compound & space group & method & remark & enthalpy of mixing ΔH_mix from the P4/mbm end members Y2Co2In and Y2Co2Ga [meV/atom] & isotropic Poisson ratio (VRH) & longitudinal acoustic velocity (polycrystalline average) [km s⁻¹] & polycrystalline shear wave velocity [km s⁻¹] & elastic Debye temperature θ_D [K] \\
\hline
tetragonal Y4Co4InGa & P4/m & r²SCAN & doubtful: it relaxed to a cell whose proportions differ from the given one's by over 8% & -0.434 & 0.295 & 4.281 & 2.309 & 283.1 \\